Computed values

α-In2Se3-type monolayer AlInSe3 (Se-Al-Se-In-Se, bottom to top), polar phase with the 4-coordinated metal on the bottom, coherent switching at fixed cell from the state with the 4-fold metal below and 6-fold above, s: path length over all atoms / r2SCAN+rVV10 (remark: not checked against measurements) / height of the central anion above the average metal height at s = 4.73 Å: -0.50 Å